Simulation summary

At the HSE06 on r2SCAN geometries level, an O atom (bonded to 1 In, 2 Ga and 1 Zn; 2.87 Å from the defect) at an O vacancy with one H 3.9 Å away (charge -1; as H on metal; the missing O was bonded to 2 In and 1 Ga; the metals nearest to the vacant site are In at 1.6 Å, In at 2.0 Å, In at 2.9 Å, In at 3.5 Å and Ga at 3.5 Å) in InGaZnO4 (amorphous, low density, 5.24 g/cm³) (remark: such values missed their lab check; a learned potential made the glass; metals trap two of the electrons, and in HSE06 such forms are almost never as stable as charge +1; the sign means little, as η is near 1) shows a ¹⁷O NMR quadrupolar coupling parameter C_Q of 2.88 MHz.
According to transition-state theory on RPBE with r2SCAN+rVV10's prefactor, a single Mg adatom at an A step (with a square microfacet) of Al(111) (remark: the same calculation in r2SCAN+rVV10 missed its lab check on barriers) has a per-path rate constant for hopping along the foot of the step at 25 °C of 2.3e+09 s⁻¹, a per-path rate constant for hopping along the foot of the step at 100 °C of 1e+10 s⁻¹, a per-path rate constant for hopping along the foot of the step at 250 °C of 5.9e+10 s⁻¹ and a per-path rate constant for hopping along the foot of the step at 400 °C of 1.5e+11 s⁻¹.
At the ωB97X-D3(BJ) level, an intermediate in the gas-phase protonolysis reaction PtF5I + HI → PtF4I2 + HF (triplet, whose only reacting bonds are the old Pt-F and the new H-F) shows a r(Pt–F) of the scissile bond of 2.34 Å, a Mayer bond order of the Pt–F bond broken in the reaction of 0.17, a r(H–I) of the scissile bond of 5.12 Å, a Mayer bond order of the H–I bond broken in the reaction of 0.00, a Pt–I distance (bond formed in the reaction) of 3.43 Å and a Mayer bond order of the Pt–I bond formed in the reaction of 0.00.
At the DD-PBE0 on HSE06 geometries level, the point defect Fe(i) in gallium arsenide (q = +1, S = 3/2, approximately C_3v symmetry) shows a sum of As atomic spin populations of 0.12 electrons, a sum of Fe atomic spin populations of 2.79 electrons and a sum of Ga atomic spin populations of 0.08 electrons.
According to r2SCAN molecular dynamics, the recoil ejection of OSiF3 from the surface of α-cristobalite SiO2(101) with 4.9 F per nm², then modified (O replaced by 2 F: 3.7 per nm²) (kick along the outward normal to the group OSiF3 as a whole, which has 1 O-Si bond to the surface and whose O lies 2.54 Å below the highest atom, 1.63 nm² cell at 0 K, one trajectory after a recoil of 13.1 eV) has an increase in potential energy at t = 11.96 fs of 1.66 eV, an increase in potential energy at t = 22.94 fs of 3.59 eV, an increase in potential energy at t = 37.41 fs of 6.51 eV, an increase in potential energy at t = 53.76 fs of 8.49 eV, an increase in potential energy at t = 80.18 fs of 8.05 eV and an increase in potential energy at t = 106.7 fs of 8.55 eV.
According to rev-vdW-DF2 on r2SCAN+rVV10 geometries, an isolated NH3 molecule on free-standing 1L h-BN with an 16-atom pyrene-type pore whose 10 rim atoms are each bonded to one H (relaxed defect not equivalent on both faces, the upper face chosen by convention) (remark: r2SCAN+rVV10 missed its lab check on the few such cases measured; partly strain, at r2SCAN+rVV10's lattice constant) has a barrier to pass through the sheet from its deepest physisorption well of 0.038 eV.
At the r2SCAN ΔSCF on r2SCAN+rVV10 geometries level, an O atom (in C3CoO3; bonded to C, and to Ti of the surface; O-C 1.18 Å, O-surface Ti 2.43 Å) of reacted Co(CO)3(NO) (split into C3CoO3 (on Si and Ti), N (on Si and Ti) and O (on Si and Ti)) on bare (001) surface of C54-TiSi2 (areal coverage of 0.64 per square nanometer) (remark: not checked against measurements; the thin slab distorts; the surface is metastable, as it has a lower form; other products may be lower) shows an O 1s binding energy shift relative to O bonded to C in gas-phase Co(CO)3(NO) (work function of the adsorbate-free surface added) of -3.54 eV, an O 1s BE shift, initial-state part (adsorbate-free surface WF added, reference: O bonded to C in gas-phase Co(CO)3(NO)) of -0.76 eV and an O 1s BE shift due to final-state effects, referenced to O bound to C in Co(CO)3(NO) vapor (WF of the adsorbate-free surface added to the BE) of -2.78 eV.
At the DD-r2SCAN level, the point defect C(O) in magnesium oxide (spin state with total moment 0 μB for defect charge +6 and 1 μB for defect charge +5) (remark: it has rearranged away from the named sites; one charge is never the lowest (negative U); an unsure charge correction; such values missed their lab check) shows an E_rel (q = +6, from the q = +5 geometry) of 2.54 eV, a dimensionless Huang–Rhys coupling constant S for the defect relaxing in charge state +6 from its charge +5 geometry of 36, an effective phonon energy ħΩ in charge state +6, along the +6/+5 configuration coordinate of 68 meV, an E_rel (q = +5, from the q = +6 geometry) of 2.32 eV, a dimensionless Huang–Rhys coupling constant S for the defect relaxing in charge state +5 from its charge +6 geometry of 30 and an effective phonon energy ħΩ in charge state +5, along the +6/+5 configuration coordinate of 75 meV.
At the LAK on r2SCAN geometries level, a Ga atom (bonded to 5 O at 1.87 to 1.99 Å) in amorphous In-Ga oxide (In:Ga = 1:5) (defect-free, quenched sample 6) (remark: such values missed their lab check; a learned potential made the glass) shows a NQCC C_Q for Ga-71 of -11.4 MHz.
At the RPBE on rescaled r2SCAN geometries level, a freestanding [2-1-10]-oriented nanowire, 0.65 nm in diameter, of hexagonal vanadium disilicide (P6_222) (modeled as a periodic V4Si8 cell of 12 atoms) (remark: partly reconstructed from the ideal cut; functionals differ widely on its moments) shows a largest atomic moment, m_max of 1.10 Bohr magnetons, a minimum local magnetic moment (negative if antiparallel to the largest) of -0.40 Bohr magnetons and a net magnetic moment per 12-atom cell (sum of atomic moments) of 2.13 Bohr magnetons.
According to r2SCAN with a full core hole, an O atom (neighbours Ga at 1.81 Å (which has 4 O), Ga at 1.82 Å (4 O), Zn at 2.07 Å (4 O); 3.41 Å from the defect) at an O vacancy (charge 0; the missing O was bonded to 2 Ga and 1 Zn; nearest metals Ga at 1.2 Å, Ga at 1.6 Å, Zn at 2.5 Å, Ga at 3.1 Å and Ga at 3.3 Å) in Ga-Zn-O in the amorphous phase (Ga:Zn at. ratio 5:1) (remark: such values missed their lab check; a learned potential made the glass) has a chemical shift of the O K absorption edge onset vs. the same atom with the defect absent of -0.36 eV and a shift in the center of gravity of the O K-edge absorption relative to the same atom without the defect of 0.22 eV.
According to HSE06//r2SCAN+rVV10, the removal of one surface atom as LaCl3(g) on initially bare hexagonal La2O3(0001), after adsorbing 7.5 HCl per nm² (1.20 nm² cell) (remark: not checked against measurements; a rebuilt layer, which a real surface needn't reach; an upper bound) has a lowest-energy removal cost among the sites examined, any ligands taken off the surface of 5.70 eV.
At the LAK + Landauer transport level, Ru at the Σ7(321)[-111] symmetric tilt GB in fcc Ir (substitutional (Ir replaced), solute loading 1.21 atoms per nm²) (remark: the same calculation in r2SCAN missed its lab check on pure metals' clean boundaries; the solute hardly binds there; the solute's site lies off the boundary plane; may not be converged) shows a solute-induced increase in specific grain boundary resistance of 0.027 fΩ m², a RA of 0.843 fΩ m², a ⟨R⟩, average electron reflection probability of 62.4 % and a G/A (Landauer) of 0.7407 ×10¹⁵ S/m².
According to r2SCAN with half a core hole, an O atom (neighbours Zn at 1.92 Å (which has 4 O), In at 2.10 Å (5 O), In at 2.11 Å (6 O)) in amorphous In-Zn oxide (In:Zn = 1:1) (defect-free, quenched sample 5, 1 eV broadening, energy scale calibrated to ZnO's measured peak) (remark: not checked against measurements; a learned potential made the glass) has an absolute height of the 1st of 3 peaks in the oxygen K-edge absorption spectrum of 0.77 Mb, an O K-edge XAS intensity at the top of peak 2 of 3 (as a cross section) of 1.01 Mb and an oxygen K-edge X-ray absorption cross section at peak 3 of 3 of 0.98 Mb.
At the HSE06 level, an O vacancy with added H near the interface of monoclinic HfO2(001) on amorphous SiO2 (5.9 Å into the monoclinic HfO2 from interface 1) (remark: one site in one model; the passivant doesn't stay bonded at the defect; its depth differs with its charge; this method missed its lab check) shows an a_iso (177Hf, atom with the most spin, q = +2) of 158.3 MHz.
According to r2SCAN ΔSCF on r2SCAN+rVV10 geometries, an O atom (bonded to C, and to Zr of the surface) of intact adsorbed CoCp(CO)2 on surface-hydroxylated m-ZrO2(-111) (4.5 OH_br/nm²) (areal coverage of 0.75 per square nanometer) (remark: its lab check passed, but had no case like this) has an initial-state component of the O 1s binding energy shift with respect to the substrate line of 3.14 eV.
According to r2SCAN, a Ga atom (bonded to 4 O; 2.83 Å from the defect) at an O vacancy (charge +2; the missing O was bonded to 2 In and 1 Ga; nearest metals In at 1.7 Å, Ga at 2.1 Å, In at 2.5 Å, Ga at 2.8 Å and Zn at 3.0 Å) in amorphous In-Ga-Zn-O (In:Ga:Zn = 2:3:1) (remark: such values missed their lab check; a learned potential made the glass; includes a lasting rearrangement of the glass) has a NQCC C_Q for Ga-71 of 6.0 MHz and an EFG asymmetry parameter η of 0.51.
According to ωB97M-V/SMD//B3LYP-D4, the second intermediate in the aqueous cleavage of the Si-N bond of Si(NHSiH3)2(NH2)-NH2 (a cluster model of silicon nitride) by OH⁻ with N(CH3)4⁺ (3 further explicit waters, etchant at 1 mol/L, its parts already together, associative path; at this point: adduct) has a WBI of the Si–N bond to the leaving group of 0.41, an intrinsic atomic orbital partial charge on the central silicon atom of 1.71 e, an intrinsic atomic orbital (IAO) charge of the departing nitrogen of -0.77 e and a Wiberg bond index of the newly formed Si–O bond of 0.55.
At the HISS + one-dimensional multiphonon theory with HSE06 coupling level, the (V(Hf) + H(i)) complex in m-hafnium oxide (net magnetization 0 μB (q = +1), 1 μB (q = 0), metastable geometry for q = 0) (remark: a lower electronic state was found; the carrier changes its orbital on the way; one vibration describes it poorly; the host also self-traps holes; such values missed their lab check badly, and real capture can be far faster) shows a σ_p (direct multiphonon, 300 K, q = 0) of 2.6e-15 cm².
At the rev-vdW-DF2 level, CHCHC* dissociation into C2H2* and C* on Rh(100) (remark: not checked against measurements) shows a reaction energy at infinite separation of the adsorbed species of -1.18 eV.
According to HSE06-D3(BJ)//r2SCAN+rVV10, the etch step (*Si)SiCl3 + *Si-Cl → *Si-*Si + SiCl4(g), where the two that stay were already bonded before the step (SiCl4 leaving, with a neighbour's Cl; once the site has reacted with 2 Cl2; Ge in place of one of the site's Si neighbours) on Si(100)-(2×1):Cl with one Cl on each dimer atom (simulation cell with a 1.18 nm² cross-section parallel to the surface) (remark: r2SCAN+rVV10 missed its lab check on desorption; a better way to the gas may need less; a ligand bridges two atoms, which the equation doesn't show; includes the strain of a crowded layer; other bonds change too) has an energy to desorb the gaseous product of 0.43 eV.
At the LAK on r2SCAN geometries level, an O atom (bonded to 1 Ga and 3 Zn at 1.88 to 2.47 Å) in Ga-Zn-O in the amorphous phase (Ga:Zn at. ratio 2:1) (defect-free, melt-quenched sample 3) (remark: such values missed their lab check; a learned potential made the glass) shows a ¹⁷O NMR quadrupolar coupling parameter C_Q of 3.12 MHz.
At the r2SCAN ΔSCF on r2SCAN+rVV10 geometries level, an F atom (in F5W; bonded to W) of the adsorbed product of the step O-H* + WF6 → O-WF5* + HF on rutile SnO2(110) hydroxylated to 4.7 terminal OH and 4.7 bridging OH per nm² (areal coverage of 0.78 per square nanometer) (remark: not checked against measurements; the product may have lower forms) shows an initial-state term of ΔE_B(F 1s) relative to F attached to W in WF6 gas of -2.02 eV.
According to DD-PBE0 on HSE06 geometries, the (Al(Si) + F(i)) complex in 4H-silicon carbide (P6_3mc) (4H polytype, charge -1, spin 1/2, on the hexagonal site of Si, about C1 symmetry, nucleus: C with 4 Si at 1.87 to 1.89 Å, 2.81 Å from the atom with the most spin) (remark: this charge is never the stable one) has an A_iso(¹³C) of 22.6 MHz, a ¹³C anisotropic hyperfine parameter b (A∥ = a + 2b) of 6.31 MHz and a local spin population from Voronoi analysis of 0.059 electrons.